[GGA-PBEsol] monoclinic In4AsN3 in Cm, no. 8: enthalpy of formation = 0.11 eV/atom
[PBE+D3] B1 lithium chloride (remark: doubtful: it includes the strain energy of another functional's geometry): enthalpy of formation = -1.98 eV/atom [expt.: formation enthalpy -408.6 kJ/mol (298 K)]
[GGA-PBEsol] tetragonal SrHf2W2S6 in P4/mmm, no. 123: enthalpy of formation = -1.05 eV/atom
[GGA-PBEsol] monoclinic ZrSn2PtTe8 in C2/m, no. 12: enthalpy of formation = -0.30 eV/atom
[RPBE] trigonal Ba2HfZrTe6 in P-3m1, no. 164 (remark: doubtful: it includes the strain energy of another functional's geometry): enthalpy of formation = -1.15 eV/atom
[DFT-LDA] Hf2WTiO8 in Cmm2 (remark: doubtful: it includes the strain energy of another functional's geometry): enthalpy of formation = -3.27 eV/atom
[GGA-PBE] orthorhombic CoAgCu3 in Imm2, no. 44: enthalpy of formation = 0.21 eV/atom
[GGA-PBEsol] tetragonal CaSrSn2O6 in P4/mmm, no. 123: enthalpy of formation = -2.21 eV/atom
[r²SCAN] orthorhombic Fe2CoNiB2 in Fmm2, no. 42 (remark: doubtful: it includes the strain energy of another functional's geometry): enthalpy of formation = -0.16 eV/atom
[GGA-PBEsol] CdZnSe2 in P-4m2: enthalpy of formation = -0.60 eV/atom
[TPSS] orthorhombic TaV3C4 in Cmmm, no. 65 (remark: doubtful: it includes the strain energy of another functional's geometry): enthalpy of formation = -0.56 eV/atom
[GGA-PBE] orthorhombic zinc germanium dinitride in Pna2_1, no. 33: enthalpy of formation = -0.16 eV/atom
[PET-OMat-S (machine-learned potential)] rhombohedral TaMoC2 in R-3m, no. 166: enthalpy of formation = -0.26 eV/atom
[MACE-MPA-0 (machine-learned potential)] monoclinic Sr2HfRuO6 in C2/m, no. 12: enthalpy of formation = -2.73 eV/atom
[r²SCAN] InGa3Al2P6 in P3m1: enthalpy of formation = -0.54 eV/atom
[PBE+U] NaV3Ni2O8 in Cm: enthalpy of formation = -2.04 eV/atom
[r²SCAN+D4] NaInCl4 in P3m1: enthalpy of formation = -1.30 eV/atom
[PET-MAD-S 1.6 (machine-learned potential)] orthorhombic Hf2NbCN2 in Imm2, no. 44: enthalpy of formation = -1.50 eV/atom
[GGA-PBEsol] hexagonal Li2PbSi in P6_3/mmc, no. 194: enthalpy of formation = 0.08 eV/atom
[PET-OMAD-S (machine-learned potential)] rhombohedral SnGe2N4 in R3m, no. 160: enthalpy of formation = -0.03 eV/atom
[WC] AlGaMgS4, 2D slab (remark: doubtful: it includes the strain energy of another functional's geometry): enthalpy of formation = -0.88 eV/atom
[GGA-PBE] tetragonal HfZr2SiO8 in P-4m2, no. 115: enthalpy of formation = -2.96 eV/atom
[r²SCAN] orthorhombic PtAgCuAl in Pmmm, no. 47 (remark: doubtful: it includes the strain energy of another functional's geometry): enthalpy of formation = -0.37 eV/atom
[SevenNet-0 (machine-learned potential)] GaInB2N4 in Cm: enthalpy of formation = -0.21 eV/atom
[PET-OMAD-S (machine-learned potential)] orthorhombic LiSi2N3 in Cmc2_1, no. 36: enthalpy of formation = -1.28 eV/atom
[r²SCAN] rhombohedral NiAg in R-3m, no. 166 (remark: doubtful: it includes the strain energy of another functional's geometry): enthalpy of formation = 0.34 eV/atom
[SevenNet-l3i5 (machine-learned potential)] Ti3C2Si in P63/mmc: enthalpy of formation = -0.90 eV/atom
[MACE-MPA-0 (machine-learned potential)] tetragonal Sr4MgTi3O10 in I-4m2, no. 119: enthalpy of formation = -2.92 eV/atom
[r²SCAN] monoclinic ordered Hf0.5Zr0.5O2 in P2_1, no. 4 (remark: doubtful: it includes the strain energy of another functional's geometry): enthalpy of formation = -3.84 eV/atom
[r²SCAN] orthorhombic HfNb5Ti4Si6 in Amm2, no. 38 (remark: doubtful: it includes the strain energy of another functional's geometry): enthalpy of formation = -0.74 eV/atom
[PBE+U] K2Fe2O3 in I213: enthalpy of formation = -1.52 eV/atom
[DFT-LDA] trigonal Ge2Sc2Te5 in P-3m1, no. 164 (remark: doubtful: it includes the strain energy of another functional's geometry): enthalpy of formation = -0.64 eV/atom